- rhombohedral Si3C2 (space group R3m), -1.5% biaxial strain in the (0001) plane: rev-vdW-DF2 lattice parameter along the a axis 3.081 Å, lattice parameter c 42.65 Å, density 3.077 g/cm^3, average nearest-neighbor distance 1.924 Å, minimum first-shell coordination distance d_min of C 1.619 Å, largest C–ligand distance in the first coordination shell 1.902 Å
- tetragonal FeMn2CSn (space group P4/mmm): PBE lattice parameter along the a axis 3.882 Å, lattice parameter c 3.891 Å, density 8.393 g/cm^3, average nearest-neighbor distance 2.103 Å
- monoclinic Mg2SnGeO6 (space group Cm), -1.6% biaxial strain in the (100) plane: PBEsol lattice parameter along the a axis 12.98 Å, b 3.098 Å, lattice parameter c 5.898 Å, density 4.791 g/cm^3, average nearest-neighbor distance 1.865 Å, minimum first-shell coordination distance d_min of Ge 1.713 Å
- trigonal Zr10SiAsSb6 (space group P-31m), -1% uniaxial strain along [0001]: LDA lattice parameter along the a axis 8.536 Å, lattice parameter c 5.717 Å, density 8.035 g/cm^3, average nearest-neighbor distance 2.791 Å, minimum first-shell coordination distance d_min of Zr 2.656 Å, largest Zr–ligand distance in the first coordination shell 3.081 Å
- orthorhombic CaCr2CGe (space group Cmcm): PBE lattice parameter along the a axis 3.974 Å, b 10.52 Å, lattice parameter c 7.090 Å
- hexagonal CaMg4Hf (space group P-6m2): PBE lattice parameter along the a axis 5.987 Å, lattice parameter c 9.535 Å, density 3.543 g/cm^3, average nearest-neighbor distance 3.014 Å
- monoclinic La2Lu2N3F3 (space group Pm), +2% biaxial strain in the (001) plane: r2SCAN lattice parameter along the a axis 6.176 Å, b 3.781 Å, lattice parameter c 6.894 Å, density 7.502 g/cm^3, average nearest-neighbor distance 2.315 Å, minimum first-shell coordination distance d_min of La 2.329 Å
- cubic Li6CdCl8 (space group Fm-3m): PBE lattice parameter along the a axis 10.46 Å, density 2.541 g/cm^3, average nearest-neighbor distance 2.616 Å